First-principles data

We ran transition-state theory on r2SCAN+rVV10 on a single Sb adatom on bare NiAl(110) (remark: this method missed its lab check on barriers) and found that its rate per path of hopping in the second easiest direction (25 °C) is 89 s⁻¹, its rate per path of hopping in the second easiest direction (100 °C) is 10000 s⁻¹, its rate per path of hopping in the second easiest direction (250 °C) is 2.4e+06 s⁻¹ and its rate per path of hopping in the second easiest direction (400 °C) is 4.9e+07 s⁻¹.